We ran HSE06 on Mg₃ZnN (Pm3̄m) and found that its formation energy from the elements is -0.29 eV per atom. We ran PET-OMat-S (machine-learned potential) on Ta₁₂Ir₃Rh (Fm3̄) and found that its formation energy from the elements is -0.44 eV per atom. When VMo (Pmmn) is calculated with HSE06, the formation energy from the elements is -0.11 eV per atom. When Pt₅Al (P4/mmm) is calculated with mBEEF (remark: doubtful: it includes the strain energy of another functional's geometry), the formation energy from the elements is -0.43 eV per atom. When Ta₄VRe₆Si (Amm2) is calculated with r2SCAN, the formation energy from the elements is -0.39 eV per atom. When Np₄SO₃ (Pm3̄m) is calculated with r2SCAN (remark: doubtful), the formation energy from the elements is -2.39 eV per atom. As measured, Ga2Se3 (phase not stated) has a formation enthalpy of -406 kJ/mol. When beta-gallium(III) selenide (Cc) is calculated with OFR2 (remark: doubtful: it includes the strain energy of another functional's geometry), the formation energy from the elements is -0.63 eV per atom. When NiWP₂ (P6₃/mmc) is calculated with PET-OMat-S (machine-learned potential), the formation energy from the elements is -0.45 eV per atom.